Calculated properties

| Compound | Symmetry | System | Theory | Remark | Result |
|---|---|---|---|---|---|
| PbSiC2 | P6_3mc, No. 186 | - | DFT (PBE) | - | theoretical band gap 0.38 eV |
| FeNiB2 | Pmn2_1, No. 31 | - | r2SCAN meta-GGA | doubtful: it includes the strain energy of another functional's geometry | energy of formation -0.21 eV/atom |
| NiNbMo2 | Fm-3m, No. 225 | - | DFT (PBEsol) | - | density of states within about 0.4 eV of the Fermi level 1.393 states/eV per atom |
| calcium dichloride | - | freestanding sheet, two layers, parallel, Cl over Ca | optB88-vdW | - | electron affinity 2.71 eV |
| Hf2Zr2NbVN6 | P3m1, No. 156 | 1 + 1 superlattice | r²SCAN+rVV10 | not the ground state | net moment 0.00 μB/atom |
| PbSiGe2 | R3m, No. 160 | - | DFT (PBEsol) | - | density of states within about 0.4 eV of the Fermi level 0.171 states/eV per atom |
| GaSe | - | sheet, two layers, turned 180°, Se over a hollow | DFT-LDA | - | ionization energy 5.43 eV |
| TiTaSiGe | Pmm2 | - | r2SCAN meta-GGA | - | density of states within about 0.4 eV of the Fermi level 0.451 states/eV per atom |
| Ag2CuAuPd2Sn2 | Pm, No. 6 | 2 + 2 superlattice | DFT (PBEsol) | - | volume 16.6 Å³/atom |
| ThZn2 | P6/mmm | - | r2SCAN meta-GGA | - | energy of formation -0.30 eV/atom |
| WMoSe2S2 | P-6m2, No. 187 | 2 + 2 superlattice | PBE+D3(BJ) | - | mean electron mass 0.50 m_e |
| AuNiPdSn | P3m1, No. 156 | - | DFT (PBEsol) | - | lattice constant a 3.990 Å; lattice constant c 5.132 Å; density 11.28 g/cm³; mean distance to the nearest neighbour 2.507 Å; mean distance from Au to its 8 nearest neighbours 2.742 Å |
| ScInN2 | P3m1, No. 156 | 1 + 1 superlattice | DFT (PBE) | doubtful | hole mass (harmonic mean over directions) 0.575 m_e |
| Sr6SnGeO2 | Pmma, No. 51 | 2 + 2 superlattice | DFT (PBEsol) | - | bulk modulus 50 GPa |
| MoWSi2C4 | P3m1, No. 156 | 1 + 1 superlattice | DFT-LDA | - | density 7.067 g/cm³; mean distance to the nearest neighbour 1.914 Å; lattice constant a 3.069 Å; lattice constant c 11.06 Å; mean distance from Mo to its 4 nearest neighbours 2.025 Å; mean distance from W to its 4 nearest neighbours 2.025 Å |
| Si2TeS3 | C2, No. 5 | - | DFT (PBE) | - | hole mass (harmonic mean over directions) 1.903 m_e |
| 1T-SnSSe | - | - | PET-MAD-S 1.6+D3(BJ) (machine-learned potential) | - | elastic constant C44 10.04 GPa; Poisson's ratio (Hill average) 0.271 |
| Mn2SbAs | P-3m1 | 2 + 2 superlattice | DFT (PBEsol) | - | density of states within about 0.4 eV of the Fermi level 0.811 states/eV per atom; spin polarisation near the Fermi level -32.29 %; largest spin moment on one atom 2.645 μB |
| MoWS3Se | P3m1, No. 156 | 2 + 2 superlattice | DFT-LDA | doubtful | mean electron mass 0.55 m_e |
| W2S3Se | P3m1, No. 156 | - | GFN1-xTB (tight binding) | - | volume 17.4 Å³/atom |
| tungsten(IV) sulfide | - | freestanding sheet, two layers, parallel, S over W | r²SCAN+rVV10+SOC | doubtful | electron affinity 4.13 eV |
| dibismuth tritelluride | - | freestanding sheet | r²SCAN+rVV10 | - | electron affinity 4.35 eV |
| TiReS2Se2 | P3m1, No. 156 | - | r²SCAN+rVV10 | doubtful: it includes the strain energy of another functional's geometry | energy of formation -0.79 eV/atom |
| CsKNa2Au4 | Pmmm, No. 47 | 3 + 3 superlattice | DFT (PBEsol) | - | energy of formation -0.16 eV/atom |